Calculated properties

According to HSE06 + SOC, the In0.4375Al0.5625As0.625P0.375–Ga0.1875In0.8125P heterointerface (substrate: Ga0.1875In0.8125P(001)) has a conduction-band edge of Ga0.1875In0.8125P above that of In0.4375Al0.5625As0.625P0.375 of -0.421 eV, a valence-band edge of In0.4375Al0.5625As0.625P0.375 above that of Ga0.1875In0.8125P of 0.018 eV, a calculated band gap Eg of In0.4375Al0.5625As0.625P0.375 of 1.931 eV and a calculated band gap Eg of Ga0.1875In0.8125P of 1.527 eV.
According to HSE06 + SOC, the In0.5625Ga0.4375As0.5625Sb0.4375–InSb0.0625As0.9375 heterointerface (substrate: GaSb(001)) has a conduction-band edge of InSb0.0625As0.9375 above that of In0.5625Ga0.4375As0.5625Sb0.4375 of -0.289 eV, a valence-band edge of In0.5625Ga0.4375As0.5625Sb0.4375 above that of InSb0.0625As0.9375 of 0.253 eV, a calculated band gap Eg of In0.5625Ga0.4375As0.5625Sb0.4375 of 0.244 eV and a calculated band gap Eg of InSb0.0625As0.9375 of 0.208 eV.
According to HSE06 + SOC, the AlP0.375As0.625–Al0.4375In0.5625P heterointerface (substrate: GaAs(001)) has a conduction-band edge of Al0.4375In0.5625P above that of AlP0.375As0.625 of 0.257 eV, a valence-band edge of AlP0.375As0.625 above that of Al0.4375In0.5625P of 0.012 eV, a calculated band gap Eg of AlP0.375As0.625 of 1.935 eV and a calculated band gap Eg of Al0.4375In0.5625P of 2.203 eV.
According to HSE06 + SOC, the InAs–Hg0.4375Cd0.0625Mg0.5S0.4375Te0.5625 heterointerface (substrate: InAs(110)) (remark: this method failed a lab check: barrier for electrons) has a conduction-band edge of Hg0.4375Cd0.0625Mg0.5S0.4375Te0.5625 above that of InAs of 0.578 eV.
At the HSE06 + SOC level, the AlP0.625As0.375–AlP0.0625As0.9375 heterointerface (substrate: GaAs0.375P0.625(001)) shows a conduction-band edge of AlP0.0625As0.9375 above that of AlP0.625As0.375 of 0.077 eV, a valence-band edge of AlP0.625As0.375 above that of AlP0.0625As0.9375 of -0.347 eV, a calculated band gap Eg of AlP0.625As0.375 of 2.043 eV and a calculated band gap Eg of AlP0.0625As0.9375 of 1.773 eV.
At the a dielectric-dependent hybrid + SOC level, Sr0.5Pb0.5HfO3/KTa0.75Sb0.25O3 on KTaO3(001) (remark: this method failed a lab check: barrier for electrons) shows a conduction-band edge of KTa0.75Sb0.25O3 above that of Sr0.5Pb0.5HfO3 of -1.012 eV.
At the HSE06 + SOC level, Al0.375Ga0.625P0.5Sb0.5/Zn0.375Mg0.625S0.4375Se0.5625 on GaAs(110) (remark: this method failed a lab check: barrier for electrons) shows a conduction-band edge of Zn0.375Mg0.625S0.4375Se0.5625 above that of Al0.375Ga0.625P0.5Sb0.5 of 0.203 eV.
According to HSE06 + SOC, the ZnTe0.0625Se0.9375–Zn0.6875Hg0.3125Se heterointerface (substrate: ZnTe0.0625Se0.9375(001)) has a conduction-band edge of Zn0.6875Hg0.3125Se above that of ZnTe0.0625Se0.9375 of -0.759 eV, a valence-band edge of ZnTe0.0625Se0.9375 above that of Zn0.6875Hg0.3125Se of -0.155 eV, a calculated band gap Eg of ZnTe0.0625Se0.9375 of 2.180 eV and a calculated band gap Eg of Zn0.6875Hg0.3125Se of 1.266 eV.
According to HSE06 + SOC, the Zn0.1875Cd0.8125Se0.75Te0.25–Mg0.75Hg0.25Se heterointerface (substrate: ZnTe(110)) has a conduction-band edge of Mg0.75Hg0.25Se above that of Zn0.1875Cd0.8125Se0.75Te0.25 of 0.133 eV, a valence-band edge of Zn0.1875Cd0.8125Se0.75Te0.25 above that of Mg0.75Hg0.25Se of 0.647 eV, a calculated band gap Eg of Zn0.1875Cd0.8125Se0.75Te0.25 of 1.263 eV and a calculated band gap Eg of Mg0.75Hg0.25Se of 2.043 eV.
According to HSE06 + SOC, the Zn0.6875Mg0.3125S0.1875Se0.8125–Ge heterointerface (substrate: GaAs(110)) (remark: this method failed a lab check: barrier for electrons) has a conduction-band edge of Ge above that of Zn0.6875Mg0.3125S0.1875Se0.8125 of -0.043 eV.
According to HSE06 + SOC, the In0.0625Al0.75Ga0.1875As–AlAs heterointerface (substrate: Al0.6875Ga0.3125As(001)) has a conduction-band edge of AlAs above that of In0.0625Al0.75Ga0.1875As of -0.119 eV, a valence-band edge of In0.0625Al0.75Ga0.1875As above that of AlAs of 0.183 eV, a calculated band gap Eg of In0.0625Al0.75Ga0.1875As of 1.923 eV and a calculated band gap Eg of AlAs of 1.986 eV.
At the HSE06 + SOC level, the Ga0.5625Al0.4375Sb–Ga0.9375Al0.0625Sb heterointerface (substrate: GaSb(001)) shows a conduction-band edge of Ga0.9375Al0.0625Sb above that of Ga0.5625Al0.4375Sb of -0.318 eV, a valence-band edge of Ga0.5625Al0.4375Sb above that of Ga0.9375Al0.0625Sb of -0.161 eV, a calculated band gap Eg of Ga0.5625Al0.4375Sb of 1.120 eV and a calculated band gap Eg of Ga0.9375Al0.0625Sb of 0.640 eV.